Simulation summary

r2SCAN+U run on NiMnV4O12 [C2] finished: calculated band gap = 1.82 eV